Computed values

CsRbTeF6 (P3), neutral Li interstitial, 27-atom cell by hybrid DFT (HSE06) → maximum change in position of a host atom 0.918 Å
CaCo3B2 (P6/mmm, hexagonal), point defect v(Co)^×, calculated in a cell of 36 atoms by DFT (r2SCAN) → average outward displacement of the defect's nearest neighbors -0.082 Å, maximum change in position of a host atom 0.110 Å
TaRe3S4Te4 (R3m, rhombohedral), point defect As(S) (next to 3 Re), 1-in-16 replacement by DFT (LDA) (remark: doubtful: it includes the strain energy of another functional's geometry) → substitution energy E_sub 1.29 eV
RbNaPb2As2 (Cm) by DFT (PBEsol) → Voigt–Reuss–Hill shear modulus 12.80 GPa, modulus of elasticity (Hill average) 32.48 GPa, Poisson's ratio (Voigt–Reuss–Hill average) 0.269, longitudinal acoustic velocity (polycrystalline average) 2.609 km s⁻¹, transverse wave speed cT in a polycrystalline solid 1.466 km s⁻¹, Debye characteristic temperature from elastic data 154.2 K
MgO2 (magnesium peroxide) (Pa-3, cubic), point defect Br(Mg), 1-in-8 replacement by r²SCAN+SOC → total spin moment ms of the cell 2.968 Bohr magnetons, largest local spin magnetic moment μ_spin 1.053 Bohr magnetons, maximum absolute local orbital moment 0.029 Bohr magnetons
C15 TiCo2 by DFT (LDA) (remark: doubtful: it includes the strain energy of another functional's geometry) → formation energy per atom -0.35 eV/atom
GaPbIO6 (P312, trigonal), (11-20) facet, 7.8 Å thick by DFT (r2SCAN) → surface energy 1.09 J/m2
CoNi5 (P4/mmm, tetragonal), (110) facet, 5.2 Å thick by r²SCAN+SOC → magnetic moment per atom 0.96 μB per atom
ordered Cd0.25Zn0.75S0.75Te0.25 (Cm, monoclinic), (010) facet, 7.9 Å thick by DFT (r2SCAN) → ionisation energy 5.90 eV
As3Se4 (R-3m, rhombohedral), two-dimensional (2D) nanosheet, 1L nanosheet by r²SCAN+rVV10 → electronic DOS in a window of about ±0.2 eV centered on the Fermi energy 0.409 states/eV per atom
TaMoSiC3 (P3m1, trigonal), point defect B(C) (next to 3 Mo and 1 Ta), 1-in-12 replacement by DFT (PBEsol) (remark: doubtful: the average over energy may be far from the value at the Fermi level itself, and can even change the other way) → electronic DOS in a window of about ±0.4 eV centered on the Fermi energy 0.432 states/eV per atom
Ag2GeTe3 (Cm, monoclinic), point defect Te(Ge)^×, calculated in a cell of 30 atoms by hybrid DFT (HSE06) → electronic DOS in a window of about ±0.4 eV centered on the Fermi energy 0.075 states/eV per atom
BaEu3Ti4O10 (I4/mmm, tetragonal) by MACE-MPA-0 (machine-learned potential) → transverse wave speed cT in a polycrystalline solid 3.186 km s⁻¹, Debye characteristic temperature from elastic data 440.1 K
BaN3Br (P2_1/m, monoclinic) by RS-DDH → 50th-percentile optical transition energy 10.05 eV
Sc5Ru4Au (P4/mmm, tetragonal), (110) facet, 9.1 Å thick by DFT (LDA) → workfunction 4.28 eV
Na2AgTlF6 (R3, rhombohedral), point defect v(Na)^× (site 2 of 2), calculated in a cell of 30 atoms by r²SCAN+D3(BJ)-ATM → calculated maximum bandgap in the neighbourhood of the Fermi energy 1.873 eV, calculated energy of the lowest unoccupied state relative to the highest occupied state 0.000 eV
Pd4Au5 (I4/mmm, tetragonal), (100) facet, 12.8 Å thick by HSE03 → workfunction 4.96 eV
IrNi3 (P4/mmm, tetragonal), (110) facet, 11.0 Å thick by PET-OMat-S (machine-learned potential) → surface energy 2.41 J/m2
RuP3 (P-1, triclinic), (001) facet, 3.6 Å thick by PBEsol+DMFT → maximum dynamically screened moment of a d shell in the paramagnetic state 0.119 Bohr magnetons, largest equal-time local magnetic moment of any d shell 1.477 Bohr magnetons, effective mass enhancement 1.076
HfZr5N3 (Cmmm, orthorhombic), point defect v(Zr)^× (site 3 of 4), calculated in a cell of 36 atoms by DFT (PBEsol) → electronic DOS in a window of about ±0.4 eV centered on the Fermi energy 0.574 states/eV per atom
TaFe4Au (F-43m, cubic), point defect Cd(Au), 1-in-4 replacement by DFT (r2SCAN) → electronic DOS in a window of about ±0.4 eV centered on the Fermi energy 0.719 states/eV per atom, spin polarization near the Fermi level -35.62 %, total spin moment ms of the cell 34.92 Bohr magnetons, largest local spin magnetic moment μ_spin 2.529 Bohr magnetons
K2CdGeSe4 (I-42m, tetragonal), (001) facet, 6.8 Å thick by DFT (PBEsol) → ionisation energy 5.69 eV
LaScNi2Sn2 (P-3m1) by MACE-MPA-0 (machine-learned potential) → bulk modulus K 84 GPa
TiTaCo2Al4 (P4mm, tetragonal), point defect Hf(Ta), 1-in-4 replacement by DFT (PBEsol) → substitution energy E_sub -0.33 eV